First-principles data

| compound | space group | functional | lattice constant a [Å] | lattice constant c [Å] | density [g/cm³] | mean distance to the nearest neighbour [Å] | mean distance from Pt to its 12 nearest neighbours [Å] |
|---|---|---|---|---|---|---|---|
| Cu2PdCo4Pt | P4/mmm, #123 | r²SCAN | 3.568 | 7.727 | 11.22 | 2.523 | 2.591 |